Simulation summary

Calculations on an O atom (neighbours Ga at 1.83 Å (which has 4 O), In at 2.09 Å (5 O), In at 2.19 Å (5 O)) in InGaZnO4 in a low-density amorphous state at 5.53 g/cm³ (defect-free, melt-quenched sample 5, broadened by 1 eV, energy scale aligned to the experimental peak of ZnO) with r2SCAN with a full core hole (remark: such values missed their lab check; a learned potential made the glass) yield an O K-edge absorption onset at a cross section of 0.25 Mb of 531.74 eV, an intensity-weighted mean energy of the O K-edge absorption (528–548 eV) of 538.46 eV, an E_peak (O K-edge XAS, peak 1 of 3) of 533.4 eV, an energy of the 2nd of 3 peaks in the O K-edge XANES of 537.2 eV and an energy of the 3rd of 3 peaks in the O K-edge XAS spectrum of 545.3 eV.